transition-state theory on r2SCAN+rVV10 predicts that the reaction O-H* + Hf(MeCp)2Me(OMe) → O-Hf(MeCp)2Me* + MeOH (Hf(MeCp)2Me(OMe) = methoxo(methyl)bis(methylcyclopentadienyl)hafnium) at a full inhibitor layer of butylphosphonic acid (bound by BuPO3H2 + OH* → PC4H10O3* + H2O; 3.4 per nm²), less one molecule per cell, on amorphous SiO2 surface bearing 4.1 OH groups per nm² (1.45 nm² cell, gas at 10 Pa) (remark: not checked against measurements; a spectator ligand has slipped on or left its metal; from a constrained structure, not a true saddle; one patch of a glass that a learned potential made; the separated products may be too high; the slab has a lower form; with estimated vibrations) has a base-10 logarithm of the per-site net rate in s⁻¹ at 150 °C, assuming no competing reactions of -12.6, a base-10 logarithm of the per-site net rate in s⁻¹ at 250 °C, assuming no competing reactions of -11.1 and a base-10 logarithm of the per-site net rate in s⁻¹ at 350 °C, assuming no competing reactions of -10.1.